Computed values

1. As2CaCo2 (space group I4/mmm), neutral As vacancy (VAs), pure-element reservoirs, 25-atom supercell: DFT (PBEsol) formation energy 3.14 eV
2. cesium aluminate (CsAlO2) (space group I41/amd), Hg replacing Al (HgAl), doped at 1 in 8, biaxially strained by -1% in the (001) plane: LAK (remark: doubtful: it includes the strain energy of another functional's geometry) substitution energy 10.70 eV
3. In2GaTe2S2 (space group Pm): HSE06 hybrid DFT calculated band gap 0.00 eV
4. O8PbSn3 (space group Cmmm), (010) surface, thickness t = 10.4 Å: DFT (PBE) surface energy 0.83 J/m2
5. molybdenum tetraboride (MoB4) (space group Immm), (110) surface, thickness t = 10.2 Å: rev-vdW-DF2 density of states within about 0.2 eV of the Fermi level 0.248 states/eV per atom
6. GeO6Si2 (space group C2): BLYP+D3 volume 12.7 Å³/atom
7. As2K4Zn (space group R-3m), (11-20) surface, thickness t = 14.2 Å: PBE0@PBE ionization potential 3.65 eV
8. AlAsBN (space group Cm), neutral interstitial H (H_i), -1.5% biaxial epitaxial strain on (10-10) (ordered-phase indexing), 36-atom simulation cell: DFT (PBEsol) largest shift of a host atom 0.144 Å
9. RuB2-type osmium diboride, neutral interstitial H (H_i), B-rich case, periodic cell with 24 atoms: LAK (remark: doubtful: it includes the strain energy of another functional's geometry) formation energy 2.04 eV
10. Al2NP (space group P3m1), (11-20) surface, thickness t = 12.2 Å: DFT (PBE) ionization potential 4.95 eV
11. N3NbTa2 (space group Pmc21), neutral Nb vacancy (VNb), pure-element reservoirs, 24-atom supercell: PET-MAD-S 1.6 (machine-learned potential) formation energy 3.87 eV
12. CrCl3, Ti substituting for Cr in a sheet, 1 in 8: DFT (PBE) net spin moment of the cell 22 μB, largest spin moment on one atom 2.761 μB
13. yttrium hafnate (Y2Hf2O7) (space group C2/m), (010) surface, thickness t = 4.7 Å: r2SCAN meta-GGA calculated band gap 3.72 eV
14. L12 NbRu3, (111) surface, thickness t = 11.2 Å: DFT (PBEsol) density of states within about 0.2 eV of the Fermi level 1.214 states/eV per atom
15. C3Ge (space group Imm2), (100) surface, thickness t = 5.7 Å: DFT (PBE) work function 4.99 eV
16. epsilon-iron monosilicide (space group P213): DFT-LDA calculated gap between filled and empty levels 0.124 eV
17. Pt3S4Se2, ultrathin sheet: DFT (PBE) (remark: doubtful) hole mass (harmonic mean over directions) 0.817 m_e
18. MoTi (space group Cmmm), (100) surface, thickness t = 11.1 Å: PBE+D2 work function 3.69 eV
19. AlAsInP (space group R3m), neutral interstitial O (O_i), 28-atom host supercell: DFT (PBE) calculated widest gap near the Fermi level 0.710 eV, calculated gap between filled and empty levels 0.710 eV
20. Pb3Zn (space group Pm-3m): r2SCAN meta-GGA (remark: doubtful) density of states within about 0.4 eV of the Fermi level 0.493 states/eV per atom
21. MoTe4W (space group Pmn21): PBE+D3(BJ) lattice constant a 3.485 Å, lattice constant b 6.295 Å, lattice constant c 13.40 Å, density 8.923 g/cm³, mean distance to the nearest neighbour 2.737 Å, mean spacing of the layers 6.702 Å
22. orthorhombic vanadium pentoxide (space group Pmmn), (010) surface, thickness t = 17.3 Å: PBE+U (remark: doubtful: it includes the strain energy of another functional's geometry) surface energy 0.61 J/m2
23. GeHfN2O (space group Cc): SevenNet-l3i5 (machine-learned potential) formation energy -1.30 eV/atom
24. GeLi4O6Si (space group Cm), (010) surface, thickness t = 4.7 Å: WC calculated smallest direct gap 4.165 eV
25. LaB2O4Cl (space group P-1): HSE06@PBE calculated widest gap near the Fermi level 7.402 eV, calculated gap between filled and empty levels 7.402 eV
26. CsI2Tl (space group P-3m1), (10-10) surface, thickness t = 4.5 Å: SevenNet-l3i5 (machine-learned potential) surface energy 0.08 J/m2
27. CaCdO8S2 (space group Amm2), (010) surface, thickness t = 6.9 Å: DFT (PBEsol) mean distance to the nearest neighbour 1.618 Å, distance between the film's outermost nuclei 5.824 Å, shortest distance between two atoms 1.463 Å
28. BiSbSeTe2, ultrathin sheet: DFT (PBE) formation energy -0.21 eV/atom
29. AsGa7P6 (space group Cm): DFT (PBE) lattice constant a 6.782 Å, lattice constant b 27.41 Å, lattice constant c 3.919 Å
30. CoPtSi4 (space group R-3m), Ni replacing Co (NiCo), substituted fraction x = 1/4: DFT (PBE) substitution energy 0.43 eV
31. AuCuSn2 (space group P-3m1), (11-20) surface, thickness t = 6.5 Å: DFT (PBE) mean distance to the nearest neighbour 2.688 Å, distance between the film's outermost nuclei 4.304 Å, shortest distance between two atoms 2.636 Å
32. AgInNi (space group P3m1), (11-20) surface, thickness t = 6.6 Å: r2SCAN meta-GGA surface energy 0.95 J/m2